DFT results

Formula, System, Theory, Remark, VBM depth below vacuum [eV]
Mo2S3Se, "sheet, -1.5% uniaxial strain along a shortest lattice vector", SCAN, doubtful, 5.79